With SCAN, we obtain for MoCr2C (Cmcm, #63) a N(E) within ~0.2 eV of EF of 0.697 states/eV per atom.